First-principles data

rocksalt PbTe (0 0 1) in Fm-3m, t_film = 9.6 Å; DFT (LDA) (remark: doubtful: it includes the strain energy of another functional's geometry); surface energy: 0.33 J/m²
cuprite Cu2O (1 1 1), t_film = 9.8 Å; MACE-MPA-0 (machine-learned potential); surface energy: 0.78 J/m²
tetragonal CuLaSbO (1 0 0) in P4/nmm, t_film = 4.1 Å; DFT-r2SCAN (remark: doubtful: it includes the strain energy of another functional's geometry); surface energy: 0.71 J/m²
tetragonal Li4PH (0 0 1) in I41/a, t_film = 15.1 Å; PET-OMat-S+D3(BJ) (machine-learned potential); surface energy: 0.95 J/m²
tetragonal Ta3Hf2C5 (1 1 0) in I4/mmm, t_film = 4.5 Å; MACE-MPA-0 (machine-learned potential); surface energy: 2.00 J/m²
trigonal AlIn2P2As (11-20) in P3m1, t_film = 6.1 Å; DFT-PBEsol; surface energy: 0.72 J/m²
ZrTiS4 in P21/m, (010) surface, 3.7 Å film; DFT-PBEsol (remark: doubtful: it includes the strain energy of another functional's geometry); surface energy: 0.46 J/m²
orthorhombic Pb3SSe2 (0 0 1) in Immm, t_film = 19.6 Å; DFT-r2SCAN (remark: doubtful: it includes the strain energy of another functional's geometry); surface energy: 0.42 J/m²